Simulation summary

When Rb2KZrSeClF4 [Imm2] is calculated with DFT (r2SCAN), the ρ_calc is 3.10 g cm⁻³, the energy above the convex hull of competing phases is 28 meV/atom and the energy of cohesion is 4.49 eV atom⁻¹.